DFT results

sodium cadmium bismuth oxide Na4Cd2Bi2O (space group I4/mmm) | r2SCAN+rVV10 | energy of formation -0.70 eV/atom